First-principles data

DFT-r2SCAN run on a-HfO₂ with a SbSi₃ overlayer (remark: a learned potential made the glass; this method failed a lab check: effective work function on HfO₂) finished: EWF = 3.770 eV
r2SCAN+rVV10 run on film of GaAs(110) on hexagonal Si₃N₄(10-10) finished: work per unit area to separate the interface into two free surfaces = 1.64 J/m², shortest nearest-neighbour distance across the interface = 1.89 Å, interface dipole barrier = -1.34 eV
r2SCAN+rVV10 run on film of Si₂N₂O(110) on cubic C(100) finished: work per unit area to separate the interface into two free surfaces = 3.45 J/m², shortest nearest-neighbour distance across the interface = 1.49 Å, interface dipole barrier = -0.49 eV
HSE06 with spin–orbit coupling run on GaAs/Al0.5Ga0.5P0.8125Sb0.1875 on GaAs(001) finished: conduction-band edge of Al₀.₅Ga₀.₅P₀.₈₁₂₅Sb₀.₁₈₇₅ above that of GaAs = 0.045 eV, valence-band edge of GaAs above that of Al₀.₅Ga₀.₅P₀.₈₁₂₅Sb₀.₁₈₇₅ = 0.278 eV, theoretical band gap of GaAs = 1.304 eV, theoretical band gap of Al₀.₅Ga₀.₅P₀.₈₁₂₅Sb₀.₁₈₇₅ = 1.627 eV